Computed values

Compound; System; Functional; Remark; Result
an isolated pair of neutral Si and Pd atoms; lowest electronic state found, classical scattering by the repulsive part of the potential, Si striking Pd at rest, by laboratory energy; scalar-relativistic r2SCAN; not checked against measurements; "nuclear stopping cross section per target atom at a projectile energy of 126 eV 150 eV Å²; nuclear stopping cross section per target atom at a projectile energy of 379 eV 284 eV Å²; nuclear stopping cross section per target atom at a projectile energy of 1264 eV 479 eV Å²; nuclear stopping cross section per target atom at a projectile energy of 3792 eV 692 eV Å²"
free pair of neutral oxygen and indium atoms; lowest electronic state found, classical scattering by the repulsive part of the potential, In striking O at rest, by laboratory energy; scalar-relativistic r2SCAN; not checked against measurements; "nuclear stopping cross section per target atom at a projectile energy of 818 eV 523 eV Å²; nuclear stopping cross section per target atom at a projectile energy of 2453 eV 921 eV Å²; nuclear stopping cross section per target atom at a projectile energy of 8177 eV 1530 eV Å²; nuclear stopping cross section per target atom at a projectile energy of 24530 eV 2100 eV Å²"
free pair of neutral phosphorus and osmium atoms; lowest electronic state found, classical scattering by the repulsive part of the potential, Os striking P at rest, by laboratory energy; scalar-relativistic r2SCAN; not checked against measurements; "nuclear stopping cross section per target atom at a projectile energy of 714 eV 673 eV Å²; nuclear stopping cross section per target atom at a projectile energy of 2142 eV 1280 eV Å²; nuclear stopping cross section per target atom at a projectile energy of 7142 eV 2270 eV Å²; nuclear stopping cross section per target atom at a projectile energy of 21425 eV 3480 eV Å²"
free pair of neutral helium and hafnium atoms; lowest electronic state found, classical scattering by the repulsive part of the potential, He striking Hf at rest, by laboratory energy; scalar-relativistic r2SCAN; not checked against measurements; "nuclear stopping cross section per target atom at a projectile energy of 102 eV 7.55 eV Å²; nuclear stopping cross section per target atom at a projectile energy of 307 eV 11.7 eV Å²; nuclear stopping cross section per target atom at a projectile energy of 1022 eV 16.7 eV Å²; nuclear stopping cross section per target atom at a projectile energy of 3067 eV 20.3 eV Å²"
free pair of neutral sulfur and gallium atoms; lowest electronic state found, classical scattering by the repulsive part of the potential, Ga striking S at rest, by laboratory energy; scalar-relativistic r2SCAN; not checked against measurements; "nuclear stopping cross section per target atom at a projectile energy of 317 eV 439 eV Å²; nuclear stopping cross section per target atom at a projectile energy of 952 eV 771 eV Å²; nuclear stopping cross section per target atom at a projectile energy of 3175 eV 1340 eV Å²; nuclear stopping cross section per target atom at a projectile energy of 9524 eV 1910 eV Å²"
free pair of neutral boron and nitrogen atoms; lowest electronic state found, classical scattering by the repulsive part of the potential, B striking N at rest, by laboratory energy; scalar-relativistic r2SCAN; not checked against measurements; "nuclear stopping cross section per target atom at a projectile energy of 177 eV 97.5 eV Å²; nuclear stopping cross section per target atom at a projectile energy of 532 eV 131 eV Å²; nuclear stopping cross section per target atom at a projectile energy of 1772 eV 152 eV Å²; nuclear stopping cross section per target atom at a projectile energy of 5315 eV 144 eV Å²"
an isolated pair of neutral S and As atoms; lowest electronic state found, classical scattering by the repulsive part of the potential, As striking S at rest, by laboratory energy; scalar-relativistic r2SCAN; not checked against measurements; "nuclear stopping cross section per target atom at a projectile energy of 334 eV 495 eV Å²; nuclear stopping cross section per target atom at a projectile energy of 1001 eV 857 eV Å²; nuclear stopping cross section per target atom at a projectile energy of 3337 eV 1440 eV Å²; nuclear stopping cross section per target atom at a projectile energy of 10011 eV 2050 eV Å²"
free pair of neutral chromium and tungsten atoms; lowest electronic state found, classical scattering by the repulsive part of the potential, W striking Cr at rest, by laboratory energy; scalar-relativistic r2SCAN; not checked against measurements; "nuclear stopping cross section per target atom at a projectile energy of 454 eV 592 eV Å²; nuclear stopping cross section per target atom at a projectile energy of 1361 eV 1190 eV Å²; nuclear stopping cross section per target atom at a projectile energy of 4536 eV 2350 eV Å²; nuclear stopping cross section per target atom at a projectile energy of 13607 eV 3860 eV Å²"